Calculated properties

crystal, system, method, remark, mean ICOHP for F-Ti pairs where the added F binds to 1 Ti [eV], mean F-Ti bond order (ICOBI) for added F bonded to 1 Ti
"initially bare rutile TiO2(110), after replacing 5.2 O per nm² by 2 F each", 1.15 nm² cell, r²SCAN+rVV10, from a provisional projection; sensitive to the slab's thickness, -6.63, 1.00